Calculated properties

Task: estimate the hybrid DFT (HSE06) result for F on O's site next to F on O's site in theta-Al2O3 (C2/m) (charge +1, spin 1/2, on the O site with 3 Al at a mean 1.83 Å and the O site with 3 Al at a mean 1.79 Å, about C1 symmetry) (remark: this charge is never the stable one).
Answer: total aluminum spin population 0.59 electrons, total fluorine spin population 0.17 electrons and total oxygen spin population 0.23 electrons

Task: estimate the G0W0@ωB97X-D3(BJ)//ωB97X-D3(BJ) result for gaseous MoO2(NMe2) (name: (dimethylamido)dioxomolybdenum) (remark: not checked against measurements).
Answer: binding energy of the occupied level numbered 7 from the HOMO, degenerate sets counted once 13.1 eV, binding energy of the occupied level numbered 8 from the HOMO, degenerate sets counted once 13.2 eV, binding energy of the occupied level numbered 9 from the HOMO, degenerate sets counted once 14.1 eV, binding energy of the occupied level numbered 10 from the HOMO, degenerate sets counted once 14.2 eV, binding energy of the occupied level numbered 11 from the HOMO, degenerate sets counted once 14.9 eV and binding energy of the occupied level numbered 12 from the HOMO, degenerate sets counted once 16.3 eV

Q: What does HSE06-D3//r2SCAN+rVV10 give for Hf(NEtMe)4 adsorbed on bare rutile SnO2(110) (coverage 0.58 per nm², intact) (remark: not checked against measurements; partly dissociated, with a bond stretched by over 18%; depends on the slab's thickness; at best metastable, as a reacted form is lower in r2SCAN+rVV10)?
A: The adsorption energy (negative if bound) is -3.82 eV.

Q: What does rev-vdW-DF2 give for the reaction Rh(EtCp)(CO)2* + O* → Rh(cyclo[C(CHCH3)CHCHCHCH])(CO)2* + OH* on Rh(111) precovered with 7.6 O per nm² (1.57 nm² cell) (remark: this method missed its lab check on clean surfaces' barriers; the layer has a lower arrangement that the search missed; the layer rearranges into a higher form than its reference, and a lower one may exist; the search may have missed a lower arrangement of the layer; the clean surface's cell may differ in width)?
A: The TS energy shift, covered minus clean surface, gas-referenced is 1.52 eV.

Task: estimate the DFT (r2SCAN) result for Nb on the Si site (Nb<sub>Si</sub>) in zincblende Si<sub>0.5</sub>Ge<sub>0.5</sub> (F-43m, #216) (an ordered alloy, in its lowest form at each charge) (remark: not checked against measurements).
Answer: relaxation volume in charge state +1 with the Fermi level at the valence band maximum 2.5 Å3, relaxation volume (charge state +1, electron reservoir at the CBM) -0.3 Å3, slope of defect formation energy vs. (001) biaxial tensile strain, charge state +1, Fermi level at VBM -17 meV/%, strain derivative of the defect formation energy for uniaxial stress along [110] (tensile strain positive), charge state +1, E<sub>F</sub> at the VBM, minimum over defect orientations -62 meV/% and strain coefficient of the formation energy (tension positive) for uniaxial loading along [110] with free lateral relaxation, most positive over orientations, charge +1, Fermi level at E<sub>V</sub> 45 meV/%

Task: estimate the r2SCAN on HSE06 geometries result for a substitutional Ru atom (Ru<sub>C</sub>) in C (carbon) (Fd-3m, #227) (charge -1, spin 1/2, about C3v symmetry, nucleus: Ru with 12 C at 1.81 to 2.58 Å, part of the defect and with the most spin) (remark: transition-metal guests' couplings missed their lab check; the orbital term is left out, and may be large).
Answer: one third of the trace of the ¹⁰¹Ru hyperfine tensor -0.63 MHz and ¹⁰¹Ru anisotropic hyperfine constant b (A∥ = a + 2b) -43.7 MHz

Q: What does HISS give for a complex of C on the Si site and a F interstitial (C<sub>Si</sub>–F<sub>i</sub>) in quartz (silicon(IV) oxide) (P3<sub>2</sub>21, #154) (net spin 0 μB at charge +1 and 1 μB at charge 0) (remark: the same atoms are lower as another defect; a lower electronic state was found; it has rearranged away from the named sites; such barriers missed their lab check, and real ones can be far lower)?
A: The nonradiative electron capture barrier in the Marcus approximation, charge state +1 before capture is 0.02 eV and the Marcus barrier for hole capture in charge state 0 is 0.06 eV.

Task: estimate the ωB97M-V/SMD//B3LYP-D4 result for the aqueous oxidation of the Si-Si bond of SiH2-SiH2 in the ring SiH2(SiH2)5 (a cluster model of amorphous silicon) by peracetic acid (3 further explicit waters, etchant at 1 mol/L, one-step oxidation) (remark: this method missed its lab check).
Answer: electronic energy ΔE of the prereaction complex referenced to the free reactants -30.7 kJ/mol, electronic energy of the transition state relative to the separated reactants (2 Si-O bonds form, Si-Si breaks, O-O breaks and 4 H transfers) 66.2 kJ/mol and product complex (PC) electronic energy relative to infinitely separated reactants -520.2 kJ/mol

Q: What does r2SCAN+rVV10 give for the etch step *Ta + *OH + HF(g) + HF(g) → *Ta-F + HF(g) + H2O(g) (HF turning OH into H2O, with a second HF as the proton's relay) on Ta<sub>2</sub>O<sub>5</sub> (amorphous, OH surface density 4.7/nm²) (at a site with one Ta that starts bonded to O at 1.88, O at 1.89, O at 1.90, O at 1.91 and O at 2.05 Å, 1.27 nm² cell) (remark: one patch of a glass that a learned potential made; the surface is metastable, as it has a lower form)?
A: The HOMO level of the slab before the etch step (E<sub>vac</sub> = 0) is -6.64 eV, the lowest unoccupied level of the slab relative to the vacuum level before reaction is -2.91 eV and the outward dipole moment of the cell at the TS relative to the unreacted surface is -0.09 e Å.

Q: What does ωB97M-V//ωB97X-D3(BJ) give for the gas-phase protolysis of SiCl(CH<sub>3</sub>)<sub>2</sub>(N(CH<sub>3</sub>)<sub>2</sub>) with HCl to SiCl<sub>2</sub>(CH<sub>3</sub>)(N(CH<sub>3</sub>)<sub>2</sub>) + CH<sub>4</sub> (remark: this method missed its lab check on activation energies)?
A: The enthalpy of activation at 298 K (singlet pathway, from separated reactants) is 150.9 kJ/mol.

Task: estimate the rev-vdW-DF2//r2SCAN+rVV10 result for MoCl5 adsorbed on bare GaAs(110) (coverage 0.74 per nm², intact) (remark: the same calculation in r2SCAN+rVV10 missed its lab check; partly dissociated, with a bond stretched by over 18%).
Answer: adsorption energy (negative if bound) -1.48 eV

Q: What does rev-vdW-DF2 give for an ordered monolayer of the alkyne C10H18 (R-C≡CH → RCC* + ½ H2, R = octyl) on bare Ag(111) surface (5.56 molecules per nm², 2 per cell) (remark: this kind of calculation missed its lab check)?
A: The height of the monolayer's topmost atom above that of the uncoated surface, excluding hydrogen atoms is 12.6 Å.

Task: estimate the hybrid DFT (HSE06) result for O interstitial near the amorphous HfO<sub>2</sub>/amorphous InGa<sub>3</sub>Zn<sub>2</sub>O<sub>8</sub> interface (0.7 Å into the amorphous HfO2 from interface 1, bonded to 2 O at charge +2, bonded to 2 Hf + 2 Zn at charge -2) (remark: one site in one model).
Answer: total spin moment in charge state 0 0.00 μ_B, nearest-neighbor distance of the O atom, to O, charge state 0 1.458 Å and IAO-based partial atomic charge on O at total charge 0 -0.59 e

Q: What does optB86b-vdW on r2SCAN geometries give for Rh diffusing by the vacancy mechanism in NbSi<sub>2</sub> (niobium disilicide) (P6<sub>2</sub>22, #180) (on Si's site, paired with a vacancy of Si) (remark: not checked against measurements)?
A: The E<sub>b</sub>(solute–vacancy), with E<sub>b</sub> > 0 for attraction is 0.56 eV.

Q: What does DFT (r2SCAN) give for an O atom (bonded to 2 In and 2 Zn at 1.97 to 2.31 Å) in a-In-Zn-O (cation ratio In:Zn = 1:5) (defect-free, quenched sample 3) (remark: such values missed their lab check; a learned potential made the glass)?
A: The ¹⁷O quadrupole coupling C_Q (eQV_zz/h) is 3.04 MHz and the asymmetry η<sub>Q</sub> of the quadrupole coupling tensor is 0.55.

Q: What does TASK give for oxygen vacancy with incorporated fluorine near the interface between amorphous La<sub>2</sub>O<sub>3</sub> and the amorphous SiO<sub>2</sub> beneath it (0.5 Å into the amorphous La2O3 from interface 1) (remark: one site in one model; shallow levels aren't counted; includes a wider rearrangement of the stack)?
A: The energetically favored charge state with the Fermi level at the top of the valence band of amorphous La<sub>2</sub>O<sub>3</sub> is 1 e and the stable charge q with the Fermi energy at the amorphous La<sub>2</sub>O<sub>3</sub> conduction-band edge is -1 e.

Q: What does HSE06 ΔSCF on r2SCAN+rVV10 geometries give for a Cl atom (bonded to 2 In of the surface) of reacted HCl (split into Cl (on In) and H (on O)) on bare bixbyite In2O3(111) (coverage 0.56 per nm²) (remark: not checked against measurements; other products may be lower)?
A: The Cl 2p3/2 BE shift (reference: Cl attached to H in HCl vapor) is -3.87 eV.

Task: estimate the LAK on r2SCAN geometries result for a Zn atom (bonded to 4 O; 2.70 Å from the defect) at an O vacancy holding two H (charge +2; as one H on metal and a hydroxyl; the missing O was bonded to 2 Ga and 1 Zn; nearest metals Zn at 1.7 Å, Ga at 1.8 Å, Ga at 3.1 Å, Ga at 3.3 Å and Ga at 3.3 Å) in a-Ga-Zn-O (cation ratio Ga:Zn = 2:1) (remark: such values missed their lab check; a learned potential made the glass; includes a lasting rearrangement of the glass; the sign means little, as η is near 1).
Answer: ⁶⁷Zn NMR quadrupolar coupling parameter C_Q 27.9 MHz

Q: What does DFT-PBEsol give for O-substituted wurtzite AlN (anion-site fraction 6.25%) with compensating cation vacancies (cation-site fraction 2.08%) ((0001) film at +2% biaxial strain, Al47N45O3 cell, uniform polarization reversal through the layered hexagonal structure)?
A: The P<sub>sp</sub> (half the switching charge along c) is 119.6 μC cm⁻².

Task: estimate the B3LYP-D4/C-PCM with no outer waters result for [As(C<sub>6</sub>H<sub>4</sub>O<sub>2</sub>)<sub>2</sub>(OH)<sub>2</sub>]⁻ dissolved in water (octahedral, singlet, ligand bound by 4 phenolic O; ligand, in any protonation state: catecholate).
Answer: oxygen–hydrogen bond length for the most positive hydrogen 0.970 Å, zero-point vibrational energy (ZPVE) 535.5 kJ/mol and CN(As) 6

Task: estimate the hybrid DFT (HSE06) result for a complex of Si on the B site and a N vacancy defect (Si<sub>B</sub>–Vac<sub>N</sub>) in cubic boron nitride (charge 0, spin 1, about C3v symmetry, nucleus: B with 4 N at 1.55 to 1.57 Å, 4.22 Å from the atom with the most spin, mean of 6 alike) (remark: in a test radical the isotropic part was over 25% off the all-electron value).
Answer: smallest-magnitude principal value of the ¹¹B hyperfine tensor 4.95 MHz, intermediate-magnitude principal value of the ¹¹B hyperfine tensor 5.15 MHz, largest-magnitude principal value of the ¹¹B hyperfine tensor 8.10 MHz and core polarisation term of the ¹¹B isotropic HFCC -0.72 MHz

Q: What does DD-PBE0 on HSE06 geometries give for vanadium on the Y site in cubic yttrium sesquioxide (charge -1, spin 3/2, on the Y site with 6 O at a mean 2.28 Å, about S6 symmetry, nucleus: V with 6 O at 2.27 Å, part of the defect and with the most spin) (remark: transition-metal guests' couplings missed their lab check; the orbital term is left out, and may be large)?
A: The isotropic ⁵¹V hyperfine coupling constant is -131 MHz and the ⁵¹V anisotropic hyperfine coupling constant b (A<sub>∥</sub> = A<sub>iso</sub> + 2b) is 6.55 MHz.

Q: What does DFT (r2SCAN) give for a C dangling bond (backed by three C) with added H near the interface of SiO2 on diamond(111) (0.9 Å into the diamond from interface 1) (remark: one site in one model; a lower structure may be missing; not checked against measurements)?
A: The passivation reaction energy (negative if exothermic) exchanging atoms with H2 molecules (Fermi level at mid-gap of diamond) is -2.14 eV.

Q: What does HSE06 on r2SCAN geometries give for an O atom (bonded to 1 Ga and 3 Zn; 3.15 Å from the defect) at interstitial H (charge -1; as H on metal; nearest metals Zn at 1.8 Å, Zn at 1.8 Å, Zn at 2.6 Å, Zn at 2.8 Å and Zn at 2.8 Å) in a-Ga-Zn-O (cation ratio Ga:Zn = 1:5) (remark: such values missed their lab check; a learned potential made the glass; usually not the lowest form at this charge)?
A: The ¹⁷O quadrupole coupling C_Q (eQV_zz/h) is 1.96 MHz.

Q: What does rev-vdW-DF2//r2SCAN+rVV10 give for the etch step F2(g) → F (on a further Si) + F (on the site's neighbour Si and the site's own Si), with the surface's Si-Si (the named bond) parted (the first reaction of F2 near the Si-Si back bond of (*Si)2(*SiF)SiF; biaxially strained by -2%) on Si(100)-2×1 with the dangling bond of every dimer atom saturated by one F (1.14 nm² cell) (remark: not checked against measurements)?
A: The E<sub>ads</sub> of the reactant (negative if bound) is -0.16 eV and the reaction energy from separated reactants to product is -5.50 eV.

Q: What does harmonic transition-state theory on rev-vdW-DF2 give for the reaction Si2H6* → SiH3SiH2* + H* on Mo(321) precovered with 10.8 F per nm² (1.11 nm² cell) (remark: this method missed its lab check on clean surfaces' barriers; an adsorbate has partly split; an adsorbed state may be short-lived; it may split as it lands; the saddle is mainly another motion than the bond's breaking)?
A: The log₁₀ of the forward rate constant k<sub>f</sub> (s⁻¹) at 200 °C is 12.8, the log₁₀ of the forward rate constant k<sub>f</sub> (s⁻¹) at 300 °C is 12.9 and the log₁₀ of the forward rate constant k<sub>f</sub> (s⁻¹) at 400 °C is 13.0.

Task: estimate the DFT (r2SCAN) result for O on P's site in zinc-blende InP (F-43m) (charge 0, Td symmetry, local vibrational mode: the only one, 3-fold degenerate, in a phonon gap) (remark: its lab check passed, but had no case like this; may depend on the cell's size and k-points).
Answer: harmonic ¹⁶O → ¹⁸O isotope shift for the defect O atom -13.0 cm⁻¹

Task: estimate the r2SCAN on HSE06 geometries result for Nb on Hf's site next to a vacancy of O in monoclinic HfO2 (P21/c) (charge -3, spin 1, on the O site with 3 Hf at a mean 2.08 Å, about C1 symmetry, nucleus: Nb with 4 O at 2.10 to 2.24 Å and 1 Hf at 2.78 Å, part of the defect and with the most spin) (remark: transition-metal guests' couplings missed their lab check; the ground state is unsure; the orbital term is left out, and may be large; in a test radical the isotropic part was over 25% off the all-electron value).
Answer: anisotropic hyperfine constant b of ⁹³Nb (A∥ = a + 2b) 16.3 MHz

Q: What does ωB97M-V/C-PCM//B3LYP-D4 give for hydrolysis of GeH<sub>2</sub>(OH)–SiH<sub>3</sub> (a cluster mimicking SiGe) at the Ge–Si bond promoted by NH<sub>3</sub>(aq) (3 further explicit waters, etchant at 1 mol/L, direct path with no adduct) (remark: this method missed its lab check; the change with temperature is unreliable; ωB97M-V's barriers for Ge and SiGe are far above those from measured etch rates)?
A: The per-bond log10 TST rate (rate in s⁻¹) for 1 M etchant at T = 80 °C is -7.4.

Q: What does optB88-vdW on rev-vdW-DF2 geometries give for an ordered monolayer of the phosphonic acid C4H11O3P (R-PO(OH)2 → RPO3H* + H*, R = butyl, H* on a surface anion) on bare MgO(100) (3.25 molecules per nm², 2 per cell) (remark: not checked against measurements)?
A: The grafting energy per molecule from the vapour onto the ungrafted surface (favourable when negative) is -2.83 eV.

Task: estimate the rev-vdW-DF2 result for the reaction HfCp2(NH)* → HfCp2N* + H* on Hf/N-terminated HfN(100).
Answer: breaking N-H bond distance at the TS 1.46 Å, imaginary frequency of the transition state (magnitude, rigid slab) 1313 cm⁻¹, net Bader charge of the adsorbate at the transition state -0.96 e and ZPE correction to E<sub>a</sub>,fwd -0.11 eV

Task: estimate the LAK on r2SCAN geometries result for an In atom (bonded to 5 O; to 6 O without the defect; 4.00 Å from the defect) at interstitial H (charge -1; as a hydroxyl; nearest metals Zn at 2.2 Å, In at 2.4 Å, In at 2.5 Å, In at 2.7 Å and In at 3.1 Å) in amorphous In-Zn oxide (In:Zn = 5:1) (remark: such values missed their lab check, which had only other elements; a learned potential made the glass; the structure isn't a minimum in HSE06; it may ionize in a larger cell; metals trap two of the electrons, and in HSE06 such forms are almost never as stable as charge +1; includes a lasting rearrangement of the glass).
Answer: ¹¹⁵In NQCC (C_Q) 118 MHz